Ba2O6TaTl in Fm-3m, #225 by r²SCAN -> crystallographic density D_x 8.38 g/cm^3, energy above the lowest-energy combination of other phases -35 meV/atom, atomisation energy per atom 5.79 eV per atom